Within r2SCAN+U, Na2YMnO4 (C2/c) is found to have a density of states effective mass for electrons of 8.2 m₀, an effective conduction band density of states (300 K) of 5.9e+20 cm^-3, an energy offset of the next same-spin conduction band of 0.00 eV, a mh of 8.3 m₀, a hole DOS mass mdh of 7.5 m₀ and a Nv at 300 K of 5.2e+20 cm^-3.
CsLa(SeO3)2 (C2/c) was studied in r2SCAN, where its density of states effective mass for electrons equals 5.9 m₀, its effective conduction band density of states (300 K) equals 3.6e+20 cm^-3, its splitting between the lowest and second-lowest conduction bands equals 0.12 eV, its mh equals 4.3 m₀, its hole DOS mass mdh equals 5.4 m₀ and its Nv at 300 K equals 3.2e+20 cm^-3.